Simulation summary

With B3LYP-D4/C-PCM, we obtain for the intermediate in the aqueous cleavage of the Si-C bond of Si(OSiH3)(OH)2-CH3 (a cluster model of a low-k organosilicate) by HF (3 further explicit waters, etchant at 1 mol/L, associative path; at this point: adduct) a Si–C distance to the leaving group of 1.860 Å, a new Si–F bond length of 1.703 Å and a bond angle between the newly attached and departing groups of 98 °.

Calculations on the intermediate in the aqueous cleavage of the Si-C bond of Si(OH)2F-CH2SiH3 (a cluster model of SiC or SiCO) by OH⁻ (3 further explicit waters, etchant at 1 mol/L, associative path; at this point: adduct) with B3LYP-D4/C-PCM yield a Si–C distance to the leaving group of 1.885 Å.

Calculations on the second transition state in the aqueous cleavage of the Si-C bond of Si(OH)3-C(SiH3)3 (a cluster model of SiC or SiCO) by HF2⁻ (3 further explicit waters, etchant at 1 mol/L, associative path; at this point: Si-C breaks) with B3LYP-D4/C-PCM yield a Si–C distance to the leaving group of 3.027 Å and an imaginary frequency (absolute value) of 62 cm^-1.

Calculations on the intermediate in the aqueous cleavage of the Si-C bond of SiF3-CH3 (a cluster model of a low-k organosilicate) by F⁻ (3 further explicit waters, etchant at 1 mol/L, associative path; at this point: adduct) with B3LYP-D4/C-PCM yield a Si–C distance to the leaving group of 1.893 Å, a new Si–O bond length of 2.063 Å and a bond angle between the newly attached and departing groups of 180 °.

Calculations on the first transition state in the aqueous cleavage of the Si-C bond of Si(OSiH3)3-CH3 (a cluster model of a low-k organosilicate) by F⁻ (3 further explicit waters, etchant at 1 mol/L, associative path; at this point: Si-F forms) with B3LYP-D4/C-PCM yield a Si–C distance to the leaving group of 1.853 Å, an imaginary frequency (absolute value) of 112 cm^-1, a length of the forming Si–F bond of 2.223 Å and an angle between the incoming and leaving groups at the reaction center of 82 °.

With B3LYP-D4/C-PCM, we obtain for the second transition state in the aqueous cleavage of the Si-C bond of Si(OH)3-CH2CH2SiH3 (a cluster model of SiC or SiCO) by HF (3 further explicit waters, etchant at 1 mol/L, associative path; at this point: Si-C breaks and 2 H transfers) a Si–C distance to the leaving group of 2.146 Å and an imaginary frequency (absolute value) of 1338 cm^-1.

With ωB97X-D3(BJ), we obtain for the transition state of the gas-phase protolysis Si(CH3)3(N(CH3)2) + HI → SiI(CH3)2(N(CH3)2) + CH4 (singlet pathway) a length of the breaking Si–C bond of 2.09 Å, a Si-C Mayer bond order (breaking bond) of 0.67, a length of the breaking H–I bond of 2.06 Å, a H-I Mayer bond order (breaking bond) of 0.50, a length of the forming Si–I bond of 3.54 Å and a Mayer bond order of the developing silicon–iodine bond of 0.11.

Calculations on the intermediate in the aqueous cleavage of the Si-C bond of Si(OH)2F-CH3 (a cluster model of a low-k organosilicate) by OH⁻ (3 further explicit waters, etchant at 1 mol/L, associative path; at this point: adduct) with B3LYP-D4/C-PCM yield a Si–C distance to the leaving group of 1.880 Å.